Calculated properties

Q: What does r2SCAN give for RhSbY₂ (space group P2₁/m, monoclinic)?
A: The formation enthalpy is -1.07 eV atom⁻¹.

Q: What does r2SCAN give for the Mössbauer hyperfine parameters of 119Sn in Au₄Ca₂MgSn₃ (space group P4̄m2, tetragonal)?
A: The mean isomer shift δ with respect to CaSnO₃ or SnO₂ is 1.79 mm/s.

Q: What does r2SCAN give for Ac₂F₈Ge (space group C2, monoclinic)?
A: The formation enthalpy is -3.83 eV atom⁻¹.

Task: estimate the r2SCAN result for Y3RhPt2InGe2 (space group Amm2).
Answer: nearest-neighbour Rh–Ge distance 2.60 Å, nearest-neighbour Pt–Ge distance 2.78 Å, nearest-neighbour Rh–In distance 2.79 Å, nearest-neighbour Y–Rh distance 2.82 Å and nearest-neighbour Y–Pt distance 2.88 Å

Q: What does r2SCAN give for YMg2Ga2 (space group I4/mmm)?
A: The mean Bader effective charge Q_B of Y is 1.63 e, the mean Bader effective charge Q_B of Mg is 1.44 e and the mean Bader effective charge Q_B of Ga is -2.26 e.

Q: What does r2SCAN give for Hf₄Ni₃Pd (space group Pmm2, orthorhombic)?
A: The theoretical band-gap energy (incl. SOC) is 0.00 eV.

Task: estimate the r2SCAN result for CaPd₆Y (space group P6̄m2, hexagonal).
Answer: CIELAB lightness L* 73, a* -1, CIE b* -4 and chroma C* 4

Task: estimate the r2SCAN+U result for Ba₂Fe₃HO₂₂P₆ (space group P1̄, triclinic).
Answer: hole effective mass m_h* at 18° from [100] 6.7 m_e and effective hole mass at 18 degrees from the direction perpendicular to the a–c plane 21 m_e

Q: What does r2SCAN give for Mg₇Zr (space group I4/mmm, tetragonal)?
A: The total magnetic moment per atom is 0.00 μ_B/atom.

Q: What does r2SCAN give for Cs₃LaNb₂O₈ (space group P3̄m1, trigonal)?
A: The nearest-neighbour Nb–O distance is 1.79 Å, the nearest-neighbour La–O distance is 2.43 Å and the nearest-neighbour Cs–O distance is 2.83 Å.

Q: What does r2SCAN+U give for Cr₂O₆U (space group P3̄1m, trigonal)?
A: The electron DOS effective mass is 38 m_e, the effective conduction band density of states (300 K) is 6e+21 cm⁻³, the ΔE to next CB (same spin) is 0.00 eV, the effective mass of holes is 5.1 m_e, the m*_DOS,h is 12 m_e and the effective density of states for holes at T = 300 K is 1.1e+21 cm⁻³.

Q: What does r2SCAN give for TbZn₂ (space group Imma, orthorhombic)?
A: The average volume of terbium atoms by Bader partitioning is 18.4 Å^3 and the average volume of zinc atoms by Bader partitioning is 20.4 Å^3.